Calculated properties

Compound  Symmetry  Method  Result
HfNiIr2  P4/mmm, No. 123  r²SCAN  V_zz at the Hf nucleus -7.49 ×10²¹ V/m²; Hf quadrupolar coupling magnitude 610 MHz; maximum hafnium nuclear quadrupole resonance (NQR) frequency 131 MHz
CrNi2Ir2  Immm, No. 71  r2SCAN with spin–orbit coupling  magneto-crystalline anisotropy energy density K_MCA 4.30 MJ/m³; magnetocrystalline energy 1.7 meV per magnetic atom